Simulation summary

## gaseous SeMe(OSiMe3), name: methyl(trimethylsiloxo)selenium
ωB97X-D3(BJ) results
r(Se-C) (center to ligand): 1.924 Å
selenium–oxygen distance: 1.793 Å
carbon–selenium–oxygen angle: 97 deg